Simulation summary

Task: estimate the r²SCAN ΔSCF on r²SCAN+rVV10 geometries result for a C atom (in a molecule with no bond to the surface; bonded to 2 H and 2 C; one of 2 alike) of intact adsorbed BuPO3H2 on (101) surface of α-cristobalite SiO2 bearing 2.4 trimethylsiloxy and 2.4 OH groups per square nanometer (at a coverage of 0.61/nm²) (remark: not checked against measurements; one of several forms of this termination).
Answer: core-level C 1s binding-energy shift (relative to C bonded to 2 H and 2 C in gaseous BuPO3H2, a mean over 2 such atoms) -0.64 eV, initial-state part of the C 1s shift (relative to C bonded to 2 H and 2 C in gaseous BuPO3H2, a mean over 2 such atoms) -0.06 eV and final-state (screening) part of the C 1s shift (relative to C bonded to 2 H and 2 C in gaseous BuPO3H2, a mean over 2 such atoms) -0.58 eV